{"formula": "Mg3SnSe2Te2", "sg": "Pmmm", "xc": "r2SCAN meta-GGA", "enthalpy of formation [eV per atom]": -0.91}
{"formula": "FeNiB2", "sg": "P2/c", "xc": "DFT (PBEsol)", "enthalpy of formation [eV per atom]": -0.39}
{"formula": "Br6Cs3Y", "sg": "Fm-3m", "xc": "DFT (PBEsol)", "enthalpy of formation [eV per atom]": -1.96}
{"formula": "BVC2", "sg": "R3m", "xc": "DFT (PBE)", "enthalpy of formation [eV per atom]": 0.38}
{"formula": "MgO6Sn5", "sg": "P4mm", "xc": "MACE-MPA-0+D3(BJ) (machine-learned potential)", "enthalpy of formation [eV per atom]": -1.64}
{"formula": "Zr2RuNb2N5", "sg": "R3m", "xc": "DFT (PBEsol)", "enthalpy of formation [eV per atom]": -1.21}
{"formula": "Ge3SnTe4", "sg": "C2/m", "xc": "MACE-MPA-0 (machine-learned potential)", "enthalpy of formation [eV per atom]": -0.15}
{"formula": "FLiNSb", "sg": "R3m", "xc": "PBE+D3(BJ)", "enthalpy of formation [eV per atom]": -1.13}
{"formula": "HfO9Pb3RuZr", "sg": "P3m1", "xc": "MACE-MPA-0 (machine-learned potential)", "enthalpy of formation [eV per atom]": -2.13}
{"formula": "BaF6FeSr", "sg": "Aea2", "xc": "PBE+U", "enthalpy of formation [eV per atom]": -3.65}
{"formula": "MoN2Ti", "sg": "P-6", "xc": "DFT (PBE)", "enthalpy of formation [eV per atom]": -0.94}
{"formula": "C2GeSi3", "sg": "P3m1", "xc": "DFT (PBEsol)", "enthalpy of formation [eV per atom]": 0.04}